Formula	Space group	Functional	Result
Ti2VAuN	P4/mmm	r²SCAN	L* 80; CIE a* -3; CIELAB yellow-blue coordinate b* 1; C*ab 3
CaYRhPt	P4mm	r²SCAN	DOS(EF) (with SOC) 0.21 per eV per atom; cohesive energy per atom with spin-orbit coupling (SOC) 5.01 eV atom⁻¹
BaAuScTe3	#62	r²SCAN+rVV10	nearest-neighbour Au–Te distance 2.80 Å; nearest-neighbour Sc–Te distance 2.88 Å; nearest-neighbour Ba–Te distance 3.44 Å
Cd3Mn2Te5	I-4m2	r²SCAN+rVV10	average Bader charge of Cd 0.61 e; average Bader charge of Mn 0.97 e; average Bader charge of Te -0.75 e